Computed values

[TM] B₄NbSr [P6/mmm]: formation energy = -0.45 eV atom⁻¹
[LDA] GeHfIrLi [F4̄3m]: modulus of rigidity (Hill average) = 79.66 GPa, VRH Young's modulus = 208.0 GPa, elastic constant C11 = 237.1 GPa, elastic constant C12 = 148.7 GPa, elastic constant C44 = 118.1 GPa
[PET-MAD-S 1.6 (machine-learned potential)] Ga₄SiSr₂Zn₃ [P4̄m2], biaxial ε_∥ = +0.8%, (001) plane: atomic volume = 20.1 Å³ per atom
[LDA] Bi₄SiTe₇ [P3̄m1]: CBM effective mass = 0.12 m₀
[r2SCAN] KO [Cmce], -1.5% strain applied along the [100] axis: energy relative to the unstrained structure = 0.795 meV/atom, uniaxial tensile stress (negative in compression) = -0.802 GPa
[r²SCAN+D3(BJ)] ordered Ti₀.₂₅Zr₀.₇₅SSe [P3m1]: directional harmonic mean hole mass ⟨1/m_h*⟩⁻¹ = 0.297 m₀
[HSE06] BaCu₂Pb₂Y [P3̄m1]: calculated band gap E_g = 0.00 eV
[r2SCAN] Hf3ZrO8 [P-4m2]: CBM effective mass = 1.07 m₀
[LDA] Mn2CoGe [F-43m], at 4 GPa: density of electronic states g(E) within roughly 0.2 eV on either side of the Fermi level = 0.871 states/eV per atom, mean carrier speed at the Fermi energy = 1.296 10⁵ m/s, spin polarisation of the electronic states near the Fermi level = 87.83 %, max. atomic spin moment m_s = 2.384 μB
[HSE06] SiO2 [P6322], -0.8% uniaxial strain along [0001]: calculated band gap E_g = 7.31 eV; vs observed: unstrained SiO2 (amorphous, fused silica): band gap = 9.0 eV (298 K)
[r2SCAN] AlIn₃N₆Sc₂ [P3m1]: CBM effective mass = 0.52 m₀
[PBEsol] FeMgMnV [P4̄3m] (remark: doubtful): relative energy E_rel (reference: F4̄3m ordering) = -70.09 meV/atom, polycrystalline Poisson's ratio ν (Hill average) = 0.254, v_L (polycrystal) = 6.075 km/s, polycrystalline transverse sound velocity = 3.491 km/s, Debye characteristic temperature from elastic data = 494.4 K
[r2SCAN] AlRh₇ [Fm3̄m]: formation energy = -0.29 eV atom⁻¹
[r2SCAN] FeTi2Si2 [C2/m], -2% biaxial strain in the (001) plane: atomic volume = 13.5 Å³ per atom
[PET-MAD-S 1.6 (machine-learned potential)] B7P2AsSb4 [R3m]: B_0 = 125 GPa
[r2SCAN] Ru2NiAl [Fm-3m], +1% biaxial strain in the (001) plane: atomic volume = 12.8 Å³ per atom
[SOGGA11] hexagonal MoSi₂, uniaxial strain ∥ [0001]: +3%, transverse dimensions constant: energy relative to the unstrained structure = 12.44 meV/atom, uniaxial tensile stress (negative in compression) = 9.449 GPa
[r2SCAN] Ca7In3O2 [Cmmm], at 1.5 GPa: longest center-to-vertex distance in the O coordination polyhedron = 2.447 Å, ΔV/V = -2.764 %
[r2SCAN] AuInS₂ [I4̄2d]: atomic volume = 24.1 Å³ per atom
[r2SCAN] CrLi₂NaO₄ [I4̄2m], under 2.5 GPa: ΔV/V = -5.055 %
[HSE06] orthorhombic BCr₂, biaxial ε_∥ = +2.4%, (001) plane: density of electronic states g(E) within roughly 0.4 eV on either side of the Fermi level = 0.485 states/eV per atom, energy relative to the unstrained structure = 22.41 meV/atom, mean biaxial stress (tension positive) = 15.88 GPa
[HSE12] Au₂Ni₆Pb₁₁Sn [Pm]: atomic volume = 22.0 Å³ per atom
[r2SCAN] K₂MnS₂ [Ibam], uniaxial strain ∥ [100]: +1.5%, transverse dimensions constant: mean NN distance = 2.741 Å, smallest first-neighbour distance of sulfur = 2.446 Å, longest center-to-vertex distance in the S coordination polyhedron = 2.446 Å
[HSE12s] Ba₃Br₁₄SrZn₃ [P31m]: calculated band gap E_g = 4.23 eV
[HSE06] Sc₂Te₃ [Fddd], biaxial ε_∥ = +1%, (100) plane: calculated lowest direct bandgap = 0.719 eV, energy relative to the unstrained structure = 1.419 meV/atom, mean biaxial stress (tension positive) = 0.778 GPa
[r2SCAN] KVN2 [Fd-3m]: CBM effective mass = 0.25 m₀
[r2SCAN] Ag₂Ba₂SeTe₂ [C2/m]: Te-site bond length averaged over the 2 nearest neighbours = 2.767 Å
[PBEsol] Sr3RuO6 [C2/m], -1.5% uniaxial strain along [100], other dimensions held: magnetization M = 0.20 μB/atom
[r2SCAN] MgNi₃O₄ [Pm3̄n]: formation energy = -1.51 eV atom⁻¹
[PBEsol+SOC] CrSiO3 [Pmma], spins up-up-down: magnetization M = 0.27 μB/atom
[LDA] AgMo [Pm3̄m]: density of electronic states g(E) within roughly 0.2 eV on either side of the Fermi level = 1.306 states/eV per atom, mean carrier speed at the Fermi energy = 4.184 10⁵ m/s, energy relative to the Pmma phase = 470.7 meV/atom
[TPSS] ordered HfSe₁.₇₅Te₀.₂₅ [P3m1], biaxial ε_∥ = -4.5%, (0001) plane: density of electronic states g(E) within roughly 0.4 eV on either side of the Fermi level = 0.191 states/eV per atom